DFT results

Crystal	System	Theory	Remark	Ground-state IAO charge of Hf [e]
Hf0.5Zr0.5O2/SiO2 on Si(001)	Hf atom (bonded to 1 H at 2.00 Å and 6 O at 2.06 to 2.28 Å; bonded to the added H; 4.8 Å into the amorphous Hf0.5Zr0.5O2 from the SiO2/Hf0.5Zr0.5O2 interface nearest the channel's upper face) at interstitial H (charge -1; 4.4 Å into the amorphous Hf0.5Zr0.5O2 from the SiO2/Hf0.5Zr0.5O2 interface nearest the channel's lower face) in a stack	HSE06	one small model of the interface; includes a wider rearrangement of the stack	1.50
monoclinic HfO2(001) on amorphous SiO2	Hf atom (bonded to 6 O at 2.03 to 2.24 Å and 1 Si at 3.08 Å; 2.1 Å from the defect's centre; 1.0 Å into the monoclinic HfO2 from the interface) at an O vacancy (charge 0; 0.6 Å into the amorphous SiO2 from the interface) in a stack	HSE06	one small model of the interface	1.51
HfO2/SiO2 on Si(001)	Hf atom (bonded to 6 O at 1.95 to 2.49 Å; 0.8 Å into the amorphous SiO2 from the SiO2/HfO2 interface nearest the channel's lower face) in a stack	HSE06	one small model of the interface	1.65